Computed values

compound & space group & case & method & remark & specific surface energy [J m⁻²] \\
\hline
FeAl & Imma & (001) surface, 12.2 Å film & PET-OMat-S (machine-learned potential) & - & 1.6 \\
RhNi3 & Pm-3m & (111) surface, 8.2 Å film & PET-OMat-S (machine-learned potential) & - & 1.9 \\
tetragonal MgZrAg & P4/nmm & (100) facet, t$_{film}$ = 11.5 Å & EAM (force field) & - & 1.0 \\
alpha-Mg$_{2}$C$_{3}$ & - & (001) facet, t$_{film}$ = 9.3 Å & SCAN & doubtful: it includes the strain energy of another functional's geometry & 1.2 \\
hexagonal LaIrSn & P-62m & (10-10) facet, t$_{film}$ = 6.4 Å & PBEsol & - & 1.2 \\
monoclinic RhTaO$_{4}$ & P2/c & (001) facet, t$_{film}$ = 7.7 Å & PBEsol & - & 1.8 \\
tetragonal YPd$_{4}$Sb$_{2}$ & P4$_{2}$/mnm & (001) facet, t$_{film}$ = 8.6 Å & r2SCAN & - & 1.2 \\
tetragonal Sc$_{3}$Rh$_{2}$Ag & P4/mmm & (110) facet, t$_{film}$ = 4.5 Å & PET-OMat-S (machine-learned potential) & - & 1.2 \\